Simulation summary

According to r²SCAN, HfPdGe (F-43m) has a cell volume per atom of 19 Å^3/atom.
At the r²SCAN level, Li<sub>2</sub>CaTiO<sub>4</sub> (Pmn2<sub>1</sub>) shows a shear elastic modulus of 26 GPa and a Young's modulus E of 67 GPa.
According to r²SCAN, orthorhombic PdS2 (Pbca) has a shear elastic modulus of 24 GPa and a Young's modulus E of 59 GPa.
At the r²SCAN level, Hf<sub>2</sub>CoBi (P4/nmm) (remark: the magnetic order is undecided) shows a magnetic moment of 0.2 Bohr magnetons per atom.
At the r²SCAN level, the (112) surface of IrPt8Zn2Al (P4/mmm) shows a surface energy of 1.8 J/m2.
At the r²SCAN level, Ag<sub>2</sub>Nb<sub>13</sub>S<sub>24</sub> (P3m1) shows a cell volume per atom of 20 Å^3/atom.
At the HSE06+D3 level, AgCuAl2Te4 (I-4) shows a calculated VBM–CBM gap of 2.3 eV.
According to r2SCAN+rVV10, the (11-20) surface of BeSi4Te (P3m1) has a surface energy of 1.3 J/m2.
According to HSE, Sr<sub>3</sub>PtSn<sub>2</sub>O<sub>9</sub> (P2<sub>1</sub>/c) has a calculated smallest direct band-gap energy E<sub>g</sub>,dir of 2.80 eV.
According to r²SCAN, the (010) surface of Ti7Cd2Ga2B8 (Pmn21) has a surface energy of 0.7 J/m2.
According to r²SCAN, Eu<sub>3</sub>GaO (Pm-3m) has a shear elastic modulus of 26 GPa and a Young's modulus E of 67 GPa.
At the r²SCAN level, the Ba<sub>4</sub>IrO<sub>7</sub> (001) surface (P-1) (remark: on (001), C next to Ba, H to O) shows an activation barrier E<sub>a</sub> for dissociating gaseous CH<sub>4</sub> on the surface with the exchange-correlation functional employed of 0.43 eV, a dissociation barrier of adsorbed CH<sub>4</sub> with the functional used in this calculation of 0.63 eV, a transition state energy E<sub>TS</sub> of CH<sub>4</sub> cleavage (this trial's XC functional) of 0.43 eV and a dissociative adsorption energy of CH<sub>4</sub> (adjacent fragments) with the functional used in this run of 0.28 eV.
According to HSE, trizinc diborate (P-1) has a calculated VBM–CBM gap of 4.9 eV.
According to r²SCAN, Ag6GaGe (P-6m2) (slab: large) (remark: −0.61 eV on another face) has a ΔE_COOH* (r2SCAN) of -0.20 eV.
According to r2SCAN+rVV10, GaCr<sub>3</sub>Te<sub>8</sub> (R-3m) has a maximum local moment m<sub>max</sub> of 3.06 μB, a magnetisation μ<sub>0M</sub> of 0.00 T, an abs(P(E<sub>F</sub>)) of 0.00 % and a ferromagnetic stabilization energy relative to the lowest competing magnetic order of -39.2 meV per magnetic atom.
At the r²SCAN level, Sm<sub>5</sub>NiBi<sub>2</sub> (Pbam) (face: (1 0 0)) shows a (100) surface energy (lowest-energy termination) of 0.80 J/m2 and a (100) work function for the energetically most favorable termination of 2.83 eV.